Calculated properties

When Al4AsSb2P (Pm) is calculated with PET-OMat-S (machine-learned potential) (remark: without LO-TO splitting), the highest optical phonon frequency at Γ is 389 1/cm. We ran LDA on NbZrO4 (No. 115) (remark: without LO-TO splitting) and found that its highest optical phonon frequency at Γ is 661 1/cm. When ordered MnSe0.5Te0.5 (No. 187) is calculated with PET-OMat-S (machine-learned potential) (remark: without LO-TO splitting), the highest optical phonon frequency at Γ is 162 1/cm. We ran AM05 on Au2S (No. 224) (at a pressure of 3 GPa) (remark: without LO-TO splitting) and found that its highest optical phonon frequency at Γ is 426 1/cm. We ran PET-OMat-S (machine-learned potential) on GaInScBN4 (No. 10) (remark: without LO-TO splitting) and found that its highest optical phonon frequency at Γ is 1601 1/cm. When GeSi5 (No. 119) is calculated with GFN1-xTB (tight binding) (remark: without LO-TO splitting), the highest optical phonon frequency at Γ is 440 1/cm. When Ni2CoGe6 (No. 139) is calculated with PET-OMat-S (machine-learned potential) (remark: without LO-TO splitting), the highest optical phonon frequency at Γ is 243 1/cm. When ordered InP0.5As0.5 (No. 115) (+3.6% shear deformation between [110] and [001]) is calculated with PET-OMAD-S (machine-learned potential) (remark: without LO-TO splitting), the highest optical phonon frequency at Γ is 300 1/cm. When ordered CdS0.6Se0.4 (No. 160) is calculated with PBEsol (remark: without LO-TO splitting), the highest optical phonon frequency at Γ is 289 1/cm. We ran PET-OMat-S (machine-learned potential) on Sn2Cu (Fm-3m) (remark: without LO-TO splitting) and found that its highest optical phonon frequency at Γ is 123 1/cm. When CuPt2Co5 (No. 156) is calculated with PET-OMat-S (machine-learned potential) (remark: without LO-TO splitting), the highest optical phonon frequency at Γ is 283 1/cm. When Fe4P (No. 215) is calculated with PET-OMat-S (machine-learned potential) (remark: without LO-TO splitting), the highest optical phonon frequency at Γ is 417 1/cm.